cubic SrHg₃Ti₄O₁₂ (Im-3) by r2SCAN meta-GGA -> theoretical density 7.76 g/cm^3, cohesive energy Ec 5.24 eV atom⁻¹
MgTa2O4 (Pnnm) by r2SCAN meta-GGA -> G-modulus 131 GPa, modulus of elasticity in tension 320 GPa
rhombohedral scandium trihydride (R-3c) by r2SCAN meta-GGA -> heat of formation -0.3 eV atom⁻¹
monoclinic LiZn₄InN₄ (C2) by HSE06 hybrid DFT -> calculated VBM–CBM gap 0.7 eV
rhombohedral La₆RhO₁₂ (R-3) by HSE06 hybrid DFT -> Λ at κ_cum/κL = 0.5 (HSE06 phonon BTE, 300 K) 32.2 nm, relative contribution of four-phonon processes to the scattering of heat-carrying modes at room temperature, from the Boltzmann transport equation with HSE06 6.8 %
orthorhombic Au₂SnSb (Pmmn) by r2SCAN meta-GGA -> current spin polarization (I_maj − I_min)/(I_maj + I_min) 0.00 %, lowest plasma frequency ωp along any direction 6.57 eV, max. eigenvalue of the ωp tensor 6.92 eV, resistivity scaling figure of merit ρ0 × λ 11.7 10⁻¹⁶ Ω m², resistivity × electron MFP, best axis 11.3 10⁻¹⁶ Ω m², resistivity times electron mean free path along the axis where the product is largest 11.9 10⁻¹⁶ Ω m²
CaSn4Te5 (I4/m), temperature: 600, bands: hse06, carriers: electrons, doping: 19 by strained cells' levels (r2SCAN, without spin-orbit coupling) -> deformation potential constant E1 for electrons 2.5 eV
orthorhombic In₃GaN₄ (Pmn2₁), (210)-oriented surface by r2SCAN+rVV10 -> ionization potential 5.4 eV
trigonal Li₂Be₄CN₂ (P-3m1) by HSE06+D3 -> calculated min. direct gap 4.84 eV, theoretical density 2.53 g/cm^3, ΔE vs. competing phases 27 meV/atom
orthorhombic MnGeO₄ (Cmmm), (100)-oriented surface by r2SCAN meta-GGA -> surface formation energy 1.3 J m-2
ε-Ti2N (P42/mnm), spin-orbit: if heavy by phonons alone in r2SCAN, at 300 K -> phonon contribution to the electrical resistivity at room temperature at the r2SCAN level, with any spin-orbit coupling (SOC) correction included 23.13 μΩ·cm, electron λ_mfp (300 K, r2SCAN, any SOC correction applied) 5.9 nm
trigonal Al₂Ti₂SnGeSiO₁₃ (P3) by r2SCAN meta-GGA -> heat of formation -2.8 eV atom⁻¹
orthorhombic BaHg₂As₂ (Pnma) by r2SCAN meta-GGA -> net magnetic moment μ 0.0 μB per atom
triclinic Tl₃Cu₂V₂O₈ (P-1) by r2SCAN+U -> ΔE vs. competing phases 35 meV/atom
triclinic Na₂BaPdV₂O₈ (P-1) by r2SCAN+rVV10 -> theoretical density 4.41 g/cm^3, ΔE vs. competing phases 26 meV/atom, cohesive energy Ec 5.37 eV atom⁻¹
tetragonal nickel tantalate (P4₂/mnm) by r2SCAN+U -> heat of formation -2.8 eV atom⁻¹
orthorhombic YNiH₃ (Cmcm) by r2SCAN meta-GGA -> theoretical density 5.38 g/cm^3, ΔE vs. competing phases 5 meV/atom, cohesive energy Ec 3.72 eV atom⁻¹, DOS at EF 0.18 per eV per atom
monoclinic ZrTi₄Sn₃O₁₆ (Pc) by r2SCAN meta-GGA -> volume 11 Å³ per atom
CsCu3S3 (Pm-3n) by r2SCAN meta-GGA -> minimum ħω_p over polarizations 2.66 eV, intermediate principal plasma energy normalized to the largest 1, total solar absorptance of a smooth, flat surface 61 %, T_vis (daylight, 10 nm thick film) 88 %, plasmonic FOM (−Re ε/Im ε) at 633 nm 0.00, reflectivity at 633 nm 9 %
zircon-type ZrSiO₄ by Boltzmann equation in r2SCAN -> relative coherence contribution to the lattice thermal conductivity at room temperature (BTE, r2SCAN) 2.00 %, max-to-min anisotropy ratio of the phonon thermal conductivity at room temperature from r²SCAN BTE calculations 1.20, smallest principal value of the lattice thermal conductivity tensor at room temperature from the Boltzmann transport equation with r²SCAN 20.20 W m⁻¹ K⁻¹, average frequency-normalised phonon linewidth at room temperature (Boltzmann transport, r2SCAN) 0.90 %, average κL at room temperature (BTE, r2SCAN) 21.52 W m⁻¹ K⁻¹; vs observed: thermal conductivity = 6.1 W/(m K) (zircon, ceramic)
orthorhombic Ru₂InGa₄Al (Pnnm), temperature: 300 by r2SCAN meta-GGA -> r2SCAN BTE lattice thermal conductivity along c at room temperature 2.36 W m⁻¹ K⁻¹
tetragonal CsSr₂LaNi₈P₈ (P4mm) by r2SCAN meta-GGA -> rms Fermi velocity 4.31 10⁵ m/s, ωp (E ∥ a) 4.95 eV, unscreened plasma frequency along b 4.95 eV, unscreened plasma frequency along c 0.60 eV, plasma frequency anisotropy ωp,mid/ωp,min 8.2
hexagonal BSF (P6₃mc) by HSE06+D3 -> net magnetic moment μ 0.0 μB per atom
Hf3B2N2 (R-3m) by r2SCAN meta-GGA -> bulk elastic modulus 266 GPa
Heusler Rh₂MnAl by r2SCAN meta-GGA -> volume 14 Å³ per atom
rhombohedral FeAlF₆ (R-3) by r2SCAN+U -> bulk elastic modulus 35 GPa
trigonal LiSc₇B₈O₄ (P-3m1) by r2SCAN meta-GGA -> bulk elastic modulus 169 GPa
orthorhombic trinickel phosphide (Pnma) by r2SCAN meta-GGA -> bulk elastic modulus 216 GPa; vs observed: Ni3P (schreibersite, I-4): bulk modulus = 195 GPa (298 K, isothermal, third-order Birch-Murnaghan fit, powder and single-crystal data, synchrotron XRD compression)
Cu7MgGe8O24 (P2/m) by r2SCAN, from the elastic constants -> vL (polycrystal) 4.20 km s⁻¹, transverse elastic wave velocity vt of the polycrystalline material 2.47 km s⁻¹, ΘD (elastic) 307 K
orthorhombic ScOsSi₃ (Cmmm) by revTPSS -> volume 17 Å³ per atom
tetragonal In₂AsSe (P4/mmm) by phonons alone in r2SCAN, at 300 K -> electron λ_mfp (300 K, r2SCAN, any SOC correction applied) 12.1 nm, ρph(300 K) 14.25 μΩ·cm
monoclinic molybdenum trioxide (P2₁/c) by HSE06 hybrid DFT -> heat of formation -1.8 eV atom⁻¹; vs observed: MoO3 (orthorhombic MoO3 type, Pnma): formation enthalpy = -180.3 kcal/mol (298 K)